{"formula": "monoclinic ZrO2", "sg": "P21/c", "case": "Ca on Zr's site, charge -1, spin 1/2, about C1 symmetry, nucleus: Zr with 7 O at 2.05 to 2.24 Å, 2.22 Å from the atom with the most spin", "xc": "PBEsol on HSE06 geometries", "remark": "this charge is never the stable one; the isotropic part is numerically unsure by about 3 MHz; the isotropic part lacks core polarization", "isotropic ⁹¹Zr hyperfine coupling a [MHz]": 7.23}
{"formula": "HfZrO4", "sg": "Pc", "case": "La on Zr's site next to W on Hf's site, polar orthorhombic phase, Hf and Zr in alternate (001) planes, charge 0, spin 1/2, about C1 symmetry, nucleus: Zr with 7 O at 2.03 to 2.26 Å, 3.46 Å from the atom with the most spin", "xc": "r²SCAN on HSE06 geometries", "remark": "hardly checked against measurements for such a metal; the isotropic part is numerically unsure by about 3 MHz; the isotropic part lacks core polarization; in a test radical the isotropic part was over 25% off the all-electron value", "isotropic ⁹¹Zr hyperfine coupling a [MHz]": -7.25}